Calculated properties

| Crystal | Symmetry | Case | Functional | Remark | Result |
|---|---|---|---|---|---|
| interstitial oxygen in amorphous Ga2O3 | - | at a site where it sits at charge 0 as a peroxide ion, one O bonded to Ga at 1.93 and 1.95 Å, the other O to Ga at 1.93 Å | DFT-HSE06 | a learned potential made the glass; not checked against measurements, and a related check on crystals missed; one site in one model; includes a lasting rearrangement of the glass | transition level above valence band (0/-2) 2.05 eV |
| o-hafnium oxide | Pca21 | Si at the Hf position, total magnetization (μB): 0 for q = 0, 1 for q = -1, metastable minimum for q = 0 | DD-r2SCAN | - | transition level above valence band (0/-1) 5.27 eV; transition level below conduction band (0/-1) 1.60 eV |
| monoclinic zirconia | P21/c | Ta at an interstitial site | DD-RSH-CAM | a lower state may be missing; spin-orbit coupling matters here, and is left out; less sure for a partly filled d or f shell; this method missed its lab check | transition level above valence band (0/-1) 5.45 eV; transition level below conduction band (0/-1) 0.88 eV |
| sapphire (alumina) | - | Ga–H defect pair (Ga_{Al}–H_{i}), total magnetization (μB): 0 for q = +1, 1 for q = 0, metastable minimum for q = +1 | DFT-HSE06 | one charge is never the lowest (negative U) | transition level above valence band (+1/0) 5.98 eV; transition level below conduction band (+1/0) 2.14 eV |
| substitutional defect Si_Se in an unsupported 1T-HfSe2 sheet one monolayer thick | - | - | r2SCAN+rVV10+SOC | such values missed their lab check | transition level above valence band (-1/-2) 0.80 eV; transition level below conduction band (-1/-2) -0.02 eV; transition level relative to the vacuum level (-1/-2) -4.92 eV |
| bixbyite yttrium oxide | - | Al–O defect pair (Al_{Y}–O_{i}), most stable geometry for each charge state | DFT-r2SCAN | not checked against measurements | transition level above valence band (0/-2) 1.57 eV; pressure coefficient of the transition level's height above the valence band (0/-2) 43 meV/GPa; pressure coefficient of the transition level's depth below the conduction band (0/-2) -16 meV/GPa |
| Zn4SeS3 | P-43m | I on Se's site, an ordered alloy | HSE06 + a hydrogenic model with r2SCAN's band mass | the host's gap may be too narrow; this method missed its lab check | transition level above valence band (+1/0) 3.00 eV; transition level below conduction band (+1/0) 0.03 eV |
| luzonite Ga3AlAs4 | P-43m | Cr at the Al position, ordered phase of the alloy | DD-RSH-CAM | less sure for a partly filled d or f shell; a charge may not be stable; this method missed its lab check | transition level above valence band (+1/0) 0.04 eV; transition level below conduction band (+1/0) 1.85 eV |
| cubic La2O3 | Ia-3 | Pb on La's site, on the 8a site with 6 O neighbours at a mean 2.45 Å | DFT-HSE06 | spin-orbit coupling matters here, and is left out; r2SCAN misplaces the host's 4f levels; a charge may not be stable; the host's gap may be too narrow; this method missed its lab check | transition level above valence band (-1/-2) 4.54 eV; transition level below conduction band (-1/-2) 0.40 eV; transition level above valence band (-2/-3) 4.60 eV; transition level below conduction band (-2/-3) 0.34 eV |
| alpha-As2Te3 | C2/m | Ti on As's site, on the 4i site with 6 Te neighbours at a mean 2.87 Å | DD-RSH-CAM | spin-orbit coupling matters here, and is left out; less sure for a partly filled d or f shell; a charge may not be stable; this method missed its lab check | transition level above valence band (+1/0) 0.10 eV; transition level below conduction band (+1/0) 0.50 eV |
| 4H-SiC | P63mc | S on C's site next to interstitial H, on the quasi-cubic site of C, net spin 0 μB at charge +3 and 1 μB at charge +2 | HISS | it has rearranged away from the named sites; one charge is never the lowest (negative U); the pair isn't bound at some charges; this method missed its lab check | transition level above valence band (+3/+2) 1.94 eV; transition level below conduction band (+3/+2) 1.74 eV |
| alpha-quartz silica | P3221 | F–Mg defect pair (F_{O}–Mg_{Si}), total magnetic moment 0 μB for q = +1 and 1 μB for q = 0 | DFT-HSE06 | it has rearranged away from the named sites | transition level above valence band (+1/0) 1.23 eV; transition level below conduction band (+1/0) 6.59 eV |
| bixbyite indium oxide | - | Ag at the In position, In site with 6 O ligands, mean bond length 2.19 Å, net spin moment 0 μB when the charge is 0 and 1 μB when it is -1 | DD-r2SCAN | - | transition level above valence band (0/-1) 2.23 eV; transition level below conduction band (0/-1) 1.29 eV |
| Cr on Mo's site beside an adatom of H in free-standing monolayer 2H-MoSe2 | - | - | r2SCAN+rVV10 | the same atoms are lower as another defect; such values missed their lab check | transition level above valence band (-1/-2) 2.17 eV; transition level below conduction band (-1/-2) -0.60 eV; transition level relative to the vacuum level (-1/-2) -3.41 eV |
| tetragonal lead titanate | P4mm | Er at the Pb position | r2SCAN with HSE06 band edges + a polaron self-interaction correction | the host's gap is unsure; this method missed its lab check; 4f levels left out | transition level above valence band (+1/0) 2.96 eV; transition level below conduction band (+1/0) 0.09 eV |
| interstitial La in amorphous CaMgSi2O6 | - | mean over the most stable site of each cell | PBEsol on r2SCAN geometries | not checked against measurements; a learned potential made the glass | transition level above valence band (+3/+1) 2.78 eV |